Calculated properties

ruthenium monosilicide in Pm3̄m, iodine at an interstitial site (Iᵢ), energetically most favorable site, I dislodges Si and takes its place, 8 Ru and 7 Si around I, host Si moved off regular sites by r²SCAN → Bader charge on I 0.18 e, I Bader volume 16.2 Å^3
monoclinic HfO₂(1̄11) hydroxylated to 2.3 bridged and 2.3 terminal OH groups/nm², I atom (in I3Si; bonded to Si, and to Hf of the surface) of reacted SiI4 (split into I3Si (on Hf and O) and I (on Hf)), adsorbed at an areal density of 0.76/nm² by r²SCAN on r²SCAN+rVV10 geometries (remark: other products may be lower) → ground-state partial charge on I from Bader analysis -0.49 e, final-state Bader charge of I, including the core-hole charge 0.09 e, ΔN_Bader of the adsorbate (core-hole state minus ground state, overestimates charge transfer) 0.19